{"compound": "TMCS/W(110) adsorption system with a bare substrate surface", "system": "adsorbed as the whole molecule, 0.88 per square nanometre", "method": "rev-vdW-DF2", "remark": "at best metastable, as a reacted form is lower in r2SCAN+rVV10", "shortest bond length between an Cl atom of the adsorbate and an W atom of the surface [angstrom]": 2.66}